Calculated properties

According to PBEsol on rescaled r²SCAN geometries, a freestanding [110]-oriented nanowire, 1.34 nm in diameter, of Nb [Im-3m] (temperature 300 K, axial current flow, 36 atoms in the 1D unit cell) (remark: not checked against measurements; functionals differ widely on its moments; the k-mesh may miscount a channel) has a ballistic conductance of 11.9 G₀, an area-normalized ballistic conductance of 0.674 ×10¹⁵ S/m², a ratio of ballistic conductance per cross-sectional area to that of the bulk of 0.352 and an electrical conductivity normalized to the bulk value for the same constant relaxation time of 0.137.

At the r²SCAN level, a freestanding [100]-oriented nanowire, 0.42 nm in diameter, of CoSi2 [Fm-3m] (6-atom Co2Si4 repeat unit, axial transport at 300 K) (remark: not checked against measurements; magnetic here, unlike the bulk, perhaps spuriously) shows a ballistic Landauer conductance at μ − E_F = -0.2 eV of 1.58 G₀, a ballistic Landauer conductance at μ − E_F = -0.1 eV of 1.50 G₀, a ballistic Landauer conductance at μ − E_F = +0.1 eV of 1.30 G₀ and a ballistic Landauer conductance at μ − E_F = +0.2 eV of 1.49 G₀.

At the RPBE on rescaled r²SCAN geometries level, a free-standing 0.63 nm diameter [111] nanowire of TiN [Fm-3m] (24 atoms per repeat, as Ti12N12, 300 K, current along the wire) (remark: not checked against measurements) shows a ballistic conductance of 2.64 G₀, an area-normalized ballistic conductance of 0.647 ×10¹⁵ S/m², a ratio of ballistic conductance per cross-sectional area to that of the bulk of 0.501, an electrical conductivity normalized to the bulk value for the same constant relaxation time of 0.218 and a ratio of majority-spin to total ballistic conductance of 44 %.

At the r²SCAN level, a freestanding [110]-oriented nanowire, 1.04 nm in diameter, of Au [Fm-3m] (temperature 300 K, axial current flow, 14 atoms in the 1D unit cell) (remark: not checked against measurements) shows a ballistic Landauer conductance at μ − E_F = -0.2 eV of 10.1 G₀, a ballistic Landauer conductance at μ − E_F = -0.1 eV of 10.9 G₀, a ballistic Landauer conductance at μ − E_F = +0.1 eV of 11.6 G₀ and a ballistic Landauer conductance at μ − E_F = +0.2 eV of 12.0 G₀.

According to PBEsol on rescaled r²SCAN geometries, a freestanding [100]-oriented nanowire, 1.06 nm in diameter, of Ag [Fm-3m] (temperature 300 K, axial current flow, 21 atoms in the 1D unit cell) (remark: not checked against measurements) has a ballistic conductance of 9.90 G₀, an area-normalized ballistic conductance of 0.889 ×10¹⁵ S/m², a ratio of ballistic conductance per cross-sectional area to that of the bulk of 1.02 and an electrical conductivity normalized to the bulk value for the same constant relaxation time of 0.800.

At the RPBE on rescaled r²SCAN geometries level, a freestanding [110]-oriented nanowire, 0.6 nm in diameter, of Mo [Im-3m] (temperature 300 K, axial current flow, 8 atoms in the 1D unit cell) (remark: not checked against measurements; functionals differ widely on its moments; the k-mesh may miscount a channel) shows a ballistic Landauer conductance at μ − E_F = -0.2 eV of 3.80 G₀, a ballistic Landauer conductance at μ − E_F = -0.1 eV of 3.74 G₀, a ballistic Landauer conductance at μ − E_F = +0.1 eV of 2.62 G₀ and a ballistic Landauer conductance at μ − E_F = +0.2 eV of 1.63 G₀.

At the RPBE on rescaled r²SCAN geometries level, a freestanding [100]-oriented nanowire, 0.43 nm in diameter, of CuAl2 [I4/mcm] (6-atom Al4Cu2 repeat unit, axial transport at 300 K) (remark: not checked against measurements; partly reconstructed from the ideal cut) shows a ballistic conductance of 2.01 G₀, an area-normalized ballistic conductance of 1.04 ×10¹⁵ S/m², a ratio of ballistic conductance per cross-sectional area to that of the bulk of 1.11 and an electrical conductivity normalized to the bulk value for the same constant relaxation time of 0.898.

At the PBEsol on rescaled r²SCAN geometries level, a freestanding [111]-oriented nanowire, 0.94 nm in diameter, of W [Im-3m] (temperature 300 K, axial current flow, 12 atoms in the 1D unit cell) (remark: not checked against measurements) shows a ballistic conductance of 10.6 G₀, an area-normalized ballistic conductance of 1.19 ×10¹⁵ S/m², a ratio of ballistic conductance per cross-sectional area to that of the bulk of 1.25 and an electrical conductivity normalized to the bulk value for the same constant relaxation time of 0.692.

According to r²SCAN, a freestanding [100]-oriented nanowire, 0.93 nm in diameter, of RuSi [Pm-3m] (16-atom Ru8Si8 repeat unit, axial transport at 300 K) (remark: not checked against measurements; magnetic here, unlike the bulk, perhaps spuriously; functionals differ widely on its moments; its moments gain little, and may vanish with more k-points) has a ballistic conductance of 7.12 G₀, an area-normalized ballistic conductance of 0.811 ×10¹⁵ S/m², a ratio of ballistic conductance per cross-sectional area to that of the bulk of 1.87, an electrical conductivity normalized to the bulk value for the same constant relaxation time of 0.933 and a ratio of majority-spin to total ballistic conductance of 41 %.

At the r²SCAN level, a freestanding [100]-oriented nanowire, 1.02 nm in diameter, of NbAs [I41md] (16-atom Nb8As8 repeat unit, axial transport at 300 K) (remark: not checked against measurements; partly reconstructed from the ideal cut; magnetic here, unlike the bulk, perhaps spuriously) shows a ballistic conductance of 3.00 G₀, an area-normalized ballistic conductance of 0.284 ×10¹⁵ S/m², a ratio of ballistic conductance per cross-sectional area to that of the bulk of 5.63, an electrical conductivity normalized to the bulk value for the same constant relaxation time of 2.99 and a ratio of majority-spin to total ballistic conductance of 59 %.

At the r²SCAN on rescaled PBEsol geometries level, a freestanding [10-10]-oriented nanowire, 0.56 nm in diameter, of Co [P63/mmc] (temperature 300 K, axial current flow, 10 atoms in the 1D unit cell) (remark: not checked against measurements; a lower magnetic state may have been missed) shows a ballistic conductance of 4.30 G₀, an area-normalized ballistic conductance of 1.35 ×10¹⁵ S/m², a ratio of ballistic conductance per cross-sectional area to that of the bulk of 1.31, an electrical conductivity normalized to the bulk value for the same constant relaxation time of 1.30 and a ratio of majority-spin to total ballistic conductance of 54 %.

At the PBEsol on rescaled r²SCAN geometries level, a freestanding [110]-oriented nanowire, 0.43 nm in diameter, of ZrN [Fm-3m] (4-atom Zr2N2 repeat unit, axial transport at 300 K) (remark: not checked against measurements; gapped, so only thermal carriers conduct and the value is very unsure) shows a ballistic conductance of 0.0479 G₀, an area-normalized ballistic conductance of 0.0253 ×10¹⁵ S/m², a ratio of ballistic conductance per cross-sectional area to that of the bulk of 0.0221 and an electrical conductivity normalized to the bulk value for the same constant relaxation time of 0.0044.

According to RPBE on rescaled r²SCAN geometries, a freestanding [110]-oriented nanowire, 1.28 nm in diameter, of TaAs [I41md] (36-atom Ta18As18 repeat unit, axial transport at 300 K) (remark: not checked against measurements; partly reconstructed from the ideal cut; the k-mesh may miscount a channel) has a ballistic conductance of 4.12 G₀, an area-normalized ballistic conductance of 0.244 ×10¹⁵ S/m², a ratio of ballistic conductance per cross-sectional area to that of the bulk of 5.60 and an electrical conductivity normalized to the bulk value for the same constant relaxation time of 2.14.

According to r²SCAN, a freestanding [100]-oriented nanowire, 1.52 nm in diameter, of Ta [Im-3m] (temperature 300 K, axial current flow, 33 atoms in the 1D unit cell) (remark: not checked against measurements; a slightly lower magnetic state may exist) has a ballistic Landauer conductance at μ − E_F = -0.2 eV of 26.1 G₀, a ballistic Landauer conductance at μ − E_F = -0.1 eV of 25.9 G₀, a ballistic Landauer conductance at μ − E_F = +0.1 eV of 26.2 G₀ and a ballistic Landauer conductance at μ − E_F = +0.2 eV of 24.5 G₀.

At the PBEsol on rescaled r²SCAN geometries level, a freestanding [2-1-10]-oriented nanowire, 0.81 nm in diameter, of Os [P63/mmc] (temperature 300 K, axial current flow, 10 atoms in the 1D unit cell) (remark: not checked against measurements; functionals differ widely on its moments; its moments gain little, and may vanish with more k-points) shows a ballistic Landauer conductance at μ − E_F = -0.2 eV of 8.78 G₀, a ballistic Landauer conductance at μ − E_F = -0.1 eV of 9.15 G₀, a ballistic Landauer conductance at μ − E_F = +0.1 eV of 11.0 G₀ and a ballistic Landauer conductance at μ − E_F = +0.2 eV of 11.5 G₀.

According to PBEsol on rescaled r²SCAN geometries, a freestanding [111]-oriented nanowire, 0.57 nm in diameter, of Cu [Fm-3m] (temperature 300 K, axial current flow, 14 atoms in the 1D unit cell) (remark: not checked against measurements) has a ballistic conductance of 2.71 G₀, an area-normalized ballistic conductance of 0.819 ×10¹⁵ S/m², a ratio of ballistic conductance per cross-sectional area to that of the bulk of 0.729 and an electrical conductivity normalized to the bulk value for the same constant relaxation time of 0.376.